First-principles data

## (GdxY1−x)2WO6 (x = 0.625) [P212121], chemically disordered alloy
DFT (r2SCAN) results
mixing energy: 0.9 meV/atom
interaction parameter: 0.018 eV per shared site
net spin moment: 0.00 μB/atom

## Ni0.25Co0.75TiO3 [R-3], random alloy
r2SCAN+U results
mixing energy: 0.8 meV/atom
interaction parameter: 0.022 eV per shared site
net spin moment: 0.00 μB/atom